First-principles data

VCo2Si2 in I4/mmm, No. 139 by r2SCAN (remark: doubtful: a missing or small moment may come from starting with too little spin, or none) => single-crystal elastic constant C33 382.5 GPa, single-crystal elastic constant C44 65.33 GPa
GaInN2 in P3m1, No. 156 by r2SCAN => single-crystal elastic constant C33 320.9 GPa, single-crystal elastic constant C44 60.29 GPa, Hill-averaged Poisson ratio 0.301, HV (empirical estimate) 11.07 GPa, polycrystalline longitudinal elastic wave velocity vl 6.283 km s⁻¹, aggregate shear-wave velocity VS 3.350 km s⁻¹
SrBaTe2O8 in P-3m1, No. 164 by r2SCAN => single-crystal elastic constant C33 68.72 GPa, single-crystal elastic constant C44 12.63 GPa, Hill-averaged Poisson ratio 0.381, polycrystalline longitudinal elastic wave velocity vl 3.918 km s⁻¹, aggregate shear-wave velocity VS 1.720 km s⁻¹, Debye temperature ΘD from the average sound velocity 211.0 K
Cu3Pt2 in I4/mmm, No. 139 by PBEsol => single-crystal elastic constant C33 214.9 GPa, single-crystal elastic constant C44 118.1 GPa, Hill-averaged Poisson ratio 0.357, polycrystalline longitudinal elastic wave velocity vl 4.481 km s⁻¹, aggregate shear-wave velocity VS 2.110 km s⁻¹, Debye temperature ΘD from the average sound velocity 301.8 K
Ga2Ir2La in P4/nmm, No. 129 by PBEsol => single-crystal elastic constant C33 209.7 GPa, single-crystal elastic constant C44 37.15 GPa, Hill-averaged Poisson ratio 0.374, polycrystalline longitudinal elastic wave velocity vl 4.123 km s⁻¹, aggregate shear-wave velocity VS 1.851 km s⁻¹, Debye temperature ΘD from the average sound velocity 234.8 K
Ag4Nb in I4/m, No. 87 by PBEsol => single-crystal elastic constant C33 174.3 GPa, single-crystal elastic constant C44 56.02 GPa, Hill-averaged Poisson ratio 0.379, polycrystalline longitudinal elastic wave velocity vl 4.302 km s⁻¹, aggregate shear-wave velocity VS 1.901 km s⁻¹, Debye temperature ΘD from the average sound velocity 249.8 K
CrV3C4 in P4/mmm, No. 123 by PBEsol => single-crystal elastic constant C33 699.4 GPa, single-crystal elastic constant C44 180.6 GPa, Hill-averaged Poisson ratio 0.236, polycrystalline longitudinal elastic wave velocity vl 10.07 km s⁻¹, aggregate shear-wave velocity VS 5.921 km s⁻¹, Debye temperature ΘD from the average sound velocity 954.4 K
AgZrPd2 in P63/mmc by r2SCAN => single-crystal elastic constant C33 218.5 GPa, single-crystal elastic constant C44 25.81 GPa, Hill-averaged Poisson ratio 0.391, polycrystalline longitudinal elastic wave velocity vl 4.517 km s⁻¹, aggregate shear-wave velocity VS 1.912 km s⁻¹, Debye temperature ΘD from the average sound velocity 246.0 K